Computed values

crystal  space group  functional  shear modulus μ [GPa]  elastic modulus (E) [GPa]
nickel oxide (Ni10O9)  R-3m, no. 166  r2SCAN  97  250